First-principles data

We ran PBEsol on ordered InP₀.₂₅As₀.₇₅ (space group Pmm2) and found that its theoretical VBM–CBM gap is 0.0 eV.
In the lab, GaP (zincblende, F-43m) shows a Debye temperature of 456 K. When wurtzite gallium(III) phosphide (space group P6₃mc) is calculated with PBEsol, the Debye temperature from elastic constants is 431.8 K.
We ran PBEsol on ordered AlAs₀.₅Sb₀.₅ (space group Cm) and found that its ΔHf is -0.2 eV atom⁻¹.
We ran PBE on WMo₂ (space group Fmmm) (under biaxial strain of -0.75% in the (001) plane) and found that its atomic volume is 16 Å^3/atom.
When Ir₃CdN (space group Pm-3m) is calculated with PET-OMat-S (machine-learned potential), the vL (polycrystal) is 4.417 km s⁻¹, the polycrystalline transverse sound velocity is 1.987 km s⁻¹ and the Debye temperature from elastic constants is 274.9 K.
When HfWN₂ (space group P-6m2) (biaxially strained by +4.5% in the (0001) plane, cell otherwise fixed) is calculated with r²SCAN, the density of states within about 0.2 eV of the Fermi energy is 0.275 states/eV per atom, the average Fermi velocity is 2.715 10⁵ m/s, the strain energy is 96.32 meV/atom and the mean in-plane normal stress in the tension-positive convention is 28.61 GPa.
We ran PBE+D3(BJ) on B₄N₃P (space group R-3m) and found that its CBM effective mass is 0.65 m_0.
We ran PW91 on TaMoCo₆ (space group P-6m2) (at 2.5 GPa) and found that its density of states within about 0.2 eV of the Fermi energy is 0.944 states/eV per atom.
When Lu₃CrPbO₈ (space group Cmcm) is calculated with PBE+U, the atomic volume is 14 Å^3/atom.
When TiHf2NbO8 (space group Cmm2) is calculated with PBEsol, the largest local spin magnetic moment μ_spin is 0.368 μB.
We ran PBE on NaYSe₂ (space group R-3m) and found that its atomic volume is 26 Å^3/atom.
When RuCoNiAl6 (space group P3m1) (on the lattice of RuCoNiSi6) is calculated with PBEsol, the average nearest-neighbor distance is 2.332 Å and the average Al-site bond length (first coordination sphere) is 2.565 Å.
We ran MACE-MPA-0 (machine-learned potential) on tetragonal rubidium tantalate and found that its frequency of the lowest Γ-point optical mode (negative values denote imaginary frequencies) is -26.98 1/cm.
We ran PBEsol on In₃Ga₂AlSb₆ (space group P3m1) and found that its atomic volume is 32 Å^3/atom.
We ran PET-MAD-S 1.6 (machine-learned potential) on B₈N₇P (space group Cm) and found that its G_VRH is 318.0 GPa, its E_VRH is 720.7 GPa, its Poisson's ratio (Voigt–Reuss–Hill average) is 0.133, its estimated Vickers hardness (empirical correlation) is 48.02 GPa, its vL (polycrystal) is 14.80 km s⁻¹ and its polycrystalline transverse sound velocity is 9.631 km s⁻¹.
When a sheet of H2CdO2 (-2% biaxial strain in its plane) is calculated with r²SCAN, the electron affinity χ is 1.7 eV.
We ran optB86b-vdW on K₂Li₈TaNbO₁₀ (space group P1) (under biaxial strain of -0.8% in the (010) plane) (remark: doubtful) and found that its CBM effective mass is 6.44 m_0.
When Li2TaNbO6 (space group R3) (+2.4% biaxial strain in the (0001) plane) is calculated with PBE, the strain component in the direction normal to (0001) is -0.538 %.
When GeSb₂S₄ (space group I-4m2) (at 1 GPa) is calculated with PBEsol, the theoretical VBM–CBM gap is 0.0 eV.
We ran revTPSS on CdVO₃ (space group Cmcm) (starting from the Cmcm structure) (remark: doubtful: it includes the strain energy of another functional's geometry) and found that its ΔHf is -1.8 eV atom⁻¹.
When SnGeSb₂Te₅ (space group Cm) (under biaxial strain of -1% in the (010) plane) is calculated with PBEsol, the strain energy is 1.887 meV/atom and the mean in-plane normal stress in the tension-positive convention is -0.995 GPa.
We ran LDA on Cr2CO (space group R-3m) (remark: not the ground state) and found that its density of states within about 0.2 eV of the Fermi energy is 1.170 states/eV per atom, its average Fermi velocity is 2.042 10⁵ m/s, its spin polarisation in the vicinity of the Fermi level is 36.94 % and its largest local spin magnetic moment μ_spin is 0.704 μB.
We ran PET-MAD-S 1.6 (machine-learned potential) on ordered GaAs₀.₂₅Sb₀.₇₅ (space group P-4m2) and found that its atomic volume is 27 Å^3/atom.
When BaSrHf₂O₆ (space group P4/mmm) (-0.5% [001] uniaxial strain) is calculated with PBE (remark: doubtful), the direction-averaged hole mass mh (harmonic mean) is 1.265 m_0.